First-principles data

| formula | system | method | remark | quadrupole interaction constant C_Q of the ⁷¹Ga nucleus [MHz] |
|---|---|---|---|---|
| a-InGaZnO$_4$ (cooling rate 3 K/ps) | Ga atom (bonded to 4 O; 2.75 Å from the defect) at interstitial H (charge -1; as H on metal; nearest metals Zn at 1.8 Å, In at 2.0 Å, In at 2.4 Å, Ga at 2.7 Å and Ga at 2.7 Å) | HSE06 on r2SCAN geometries | such values missed their lab check; a learned potential made the glass; usually not the lowest form at this charge | 19.6 |